First-principles data

ordered Sn0.75Si0.25O2 in P3221
functional: r²SCAN
bulk modulus K: 20 GPa

Ba4Pd3 in I-43d, (100) surface
functional: the study of adsorption in HSE06+D4 (starting from r²SCAN's structures)
ΔE_ads of H (HSE06-D4): -0.74 eV
E_ads of CO (HSE06+D4): -1.21 eV
HSE06+D4 adsorption energy difference ΔE_H* − ΔE_CO*: 0.47 eV